First-principles data

r2SCAN run on Ti3Si2 (P4/mbm), (211) surface finished: surface energy γ = 2.12 J m⁻²
r2SCAN run on Ba2CaWO6 (112) (I4/m) finished: surface energy γ = 1.14 J m⁻²